Computed values

[LAK ΔSCF on r2SCAN geometries] a-HfO2 between two TaN(001) contacts, Ta atom (bonded to 6 N at 2.18 to 2.29 Å and 2 Ta at 2.75 to 2.80 Å; 2.0 Å into the electrode from the electrode's outer plane) in a stack (remark: atoms' shifts narrowly missed their lab check; one small model of the interface): ΔEB(Ta 4f) relative to TaF5 vapor (solid referred to the Fermi level, vapor to the vacuum level) = -11.97 eV, Ta 4f core-level shift relative to the mean binding energy inside the electrode = -0.31 eV